[HSE06 + SOC] monoclinic HfZrTiNi2Pd2As4 (Pm, #6), hole transport: maximum power factor per unit relaxation time (PF/τ) at 300 K = 3.2 ×10¹⁰ W/(m K² s), maximum power factor per unit relaxation time (PF/τ) at 600 K = 6.0 ×10¹⁰ W/(m K² s), maximum power factor per unit relaxation time (PF/τ) at 900 K = 5.8 ×10¹⁰ W/(m K² s)